Calculated properties

YSc2InAlN5 in No. 44 by LDA → electron effective mass m* 0.30 mₑ
Sn2Pt2S3Se5 in Pm by rev-vdW-DF2 (remark: doubtful) → electron effective mass m* 0.89 mₑ
AlB3N2AsP in No. 8 by r2SCAN → electron effective mass m* 0.95 mₑ
ordered AgBr0.25Cl0.25I0.5 in No. 107 by PBEsol+D3(BJ) → electron effective mass m* 0.19 mₑ
Ga3Al3AsP5 in Cm by PBEsol (remark: doubtful) → electron effective mass m* 0.35 mₑ
ordered MoS1.5Se0.5 in No. 11, two-dimensional (2D) nanosheet, layer count 2 by optB88-vdW → electron effective mass m* 0.50 mₑ
Na3AsS2Se2 in P21 by revTPSS → electron effective mass m* 0.50 mₑ
BaPbMoWO8 in No. 82 by r2SCAN → electron effective mass m* 2.01 mₑ
CsLiBrCl in P4/nmm by PBEsol → electron effective mass m* 0.38 mₑ
BiSbSTe2, two-dimensional (2D) nanosheet by PBE → electron effective mass m* 0.10 mₑ
NaLiAl2O4 in C2/m by r2SCAN → electron effective mass m* 0.45 mₑ
Bi3SbSe3Te3, two-dimensional (2D) nanosheet by revPBE → electron effective mass m* 0.11 mₑ
Cu2MnSiS4 in Pmn21 by r2SCAN → electron effective mass m* 1.16 mₑ
YScTa2O8 in P2 by mBJ (remark: doubtful) → electron effective mass m* 2.34 mₑ
K8TiPbO8 in No. 1 by PBEsol → electron effective mass m* 0.78 mₑ
Rb4ClF3 in Pm-3m by PBEsol → electron effective mass m* 0.47 mₑ